Calculated properties

formula  space group  method  formation energy [eV per atom]
Ca4SiO2  No. 139  r2SCAN  -1.96